Simulation summary

formula, space group, case, theory, remark, E_surf [J m⁻²]
(107) tetragonal TiHg2 surface, I4/mmm, -, DFT-r2SCAN, -, 0.92
(011) orthorhombic Ta3Fe4AlSb2 surface, Imm2, without spin polarization, DFT-r2SCAN, may be polar, 2.25
CuMgZn8S9Cl, Pmc21, (010) surface, r2SCAN+rVV10, -, 0.15
(210) orthorhombic IrSn2 surface, Cmce, -, DFT-r2SCAN, -, 1.06
(10-1) monoclinic Ca5CuO6 surface, C2/m, -, r2SCAN+U+rVV10, -, 0.91
(10-2) monoclinic K5NbO5 surface, C2/c, -, DFT-r2SCAN, -, 0.39
(113) monoclinic Mg11V10O21 surface, Cm, -, DFT-r2SCAN, -, 1.88
(10-17) rhombohedral GaAl2Ge2As3 surface, R3m, -, DFT-r2SCAN, -, 1.02
(114) tetragonal Ta3NbW2Re4 surface, I4/mmm, -, DFT-r2SCAN, -, 3.80
(0001) hexagonal Os3Ir2B surface, P-6m2, -, DFT-r2SCAN, -, 2.54
(111) cubic Zr4CoNi3Ge4 surface, P-43m, -, DFT-r2SCAN, -, 1.97
(001) monoclinic TiB4 surface, C2/m, -, DFT-r2SCAN, -, 0.52